Calculated properties

As measured, AlRhU (P-62m) has an ordered moment of 0.94 μB (ZrNiAl type, for U, polarized neutron diffraction). LDA gives AlRhU (space group P-62m) a density of states N(E) averaged over approximately E_F ± 0.2 eV of 1.836 states/eV per atom, a spin polarization near E_F of 49.70 % and a maximum site-projected spin moment of 1.420 μ_B.

LDA+U predicts that NiOF3 (space group C2/m) has a maximum site-projected spin moment of 2.032 μ_B.

PBEsol gives CsS3Cl (space group R3m) (remark: doubtful) a harmonic average of the effective mass of holes over crystal directions of 7.186 m₀.

GLLB-SC predicts that S (space group P3_221) has a m_e* of 1.05 m₀.